Simulation summary

compound & space group & case & theory & result \\
\hline
BeZnTe$_{2}$ & P-4m2 & -1.5% biaxial strain in the (001) plane & HSE06@PBE & calculated E$_{g}$ 2.2 eV \\
TaNb$_{2}$WCo$_{8}$ & P3m1 & - & HISS & average volume per atom 12 Å^3/atom \\